Calculated properties

pristine copper (111) substrate, surface Cu atom (bonded to 9 Cu, and to Cl of the adsorbate; 0.1 Å above the adsorbate-free surface's top heavy atom) beside intact adsorbed HfCp2Cl2, coverage 1.14 per nm² by r²SCAN+rVV10 => shortest bond length Cu-Cu 2.53 Å, longest bond length Cu-Cu 2.56 Å, bond length Cu-Cl (to the adsorbate) 2.49 Å